[DFT-HSE06] Bi1 Cs2 La1 Se4 in P2/m: theoretical band gap E_g = 2.30 eV
[r²SCAN+rVV10 shifted to the HSE06 gap] (C2H10N2)(C4H2O4) in P-1: static refractive index n(0) = 1.65, high-frequency dielectric constant ε_∞ = 2.71, refractive index n (λ = 589 nm) = 1.67, birefringence Δn at long wavelengths = 0.293, birefringence Δn at 589 nm = 0.326, Abbe number = 37